Computed values

## gaseous HfH(iPr)3, name: hydridotriisopropylhafnium
ωB97M-V without VV10//ωB97X-D3(BJ) results
dipole moment: 1.13 D